Ba1 Cs2 S4 Th1 in P2/m, No. 10, As replacing S (As_S) (next to 1 Th), 25% As-doped by HSE06 => computed E_LUMO − E_HOMO 0.000 eV